w-AlN, Sc replacing Al paired with Ti replacing Al, charge 0, spin 1/2, about Cs symmetry, nucleus: Al with 4 N at 1.85 to 1.90 Å, 3.19 Å from the atom with the most spin, mean of 2 alike by PBEsol on HSE06 geometries => quadrupole coupling eQVzz/h of ²⁷Al 2.41 MHz, net spin on the atom (in its Voronoi cell) 0.008 electrons
corundum (Al2O3), Ca replacing Al paired with Hf replacing Al, charge -1, spin 1/2, about C3 symmetry, nucleus: Al with 6 O at 1.85 to 1.98 Å, 5.12 Å from the atom with the most spin, mean of 3 alike by DFT-HSE06 => quadrupole coupling eQVzz/h of ²⁷Al 2.30 MHz, field-gradient asymmetry η 0.10, net spin on the atom (in its Voronoi cell) 0.001 electrons